DFT results

formula	system	functional	remark	Bader charge of the attacked Ca [e]	Bader charge of the leaving O [e]	Bader charge of the molecule's O [e]	Bader charge of the transferred H [e]
a-CaMgSi2O6	reaction Ca-O + H2O → Ca-OH + H-O of one molecule with one Ca-O bond, at one 2.45 Å bond picked for a low transition state and for a low product, with the attacked Ca bonded to 5 O, and the leaving O to 1 Si, 1 Mg and 1 Ca at angles of 98° and 137° to the bond, at the transition state	r²SCAN+rVV10	a learned potential made the glass; other bonds change too	1.62	-1.53	-1.42	0.64